[r2SCAN+rVV10] Ge monomer on monolayer WS2: distance to the closest S atom at the transition state for the easiest surface hop = 2.54 Å, hTS of the easiest hop (zero at the clean surface's outermost atom) = 2.05 Å, q_Bader at the saddle point of the easiest hop = 0.40 e, Hirshfeld spin moment (absolute value) of the diffusing adatom at the top of the lowest hopping barrier = 1.06 μ_B
[r2SCAN+rVV10] isolated Au atom on a MoS2 monolayer under 3% in-plane biaxial tensile strain: distance to the closest S atom at the transition state for the easiest surface hop = 2.57 Å, hTS of the easiest hop (zero at the clean surface's outermost atom) = 1.96 Å, q_Bader at the saddle point of the easiest hop = 0.04 e, Hirshfeld spin moment (absolute value) of the diffusing adatom at the top of the lowest hopping barrier = 0.52 μ_B